DFT results

Calculations on gaseous LaCl2(OEt)⁻ (doublet, anion of: dichloro(ethoxo)lanthanum) with ωB97X-D3(BJ) yield a La partial atomic charge (Hirshfeld) of 0.26 e, a Hirshfeld charge on each Cl atom of -0.43 e, a stockholder (Hirshfeld) charge on the EtO ligand of -0.40 e, a spin population (Hirshfeld) of the lanthanum atom of 0.95, a per-atom Cl Hirshfeld spin population of 0.01 and a Hirshfeld (stockholder) spin population on the OCH₂CH₃ ligand of 0.02.
Calculations on gaseous LaEt3 (name: triethyllanthanum) with ωB97X-D3(BJ) yield a La partial atomic charge (Hirshfeld) of 0.74 e and a Hirshfeld partial charge of each Et group of -0.25 e.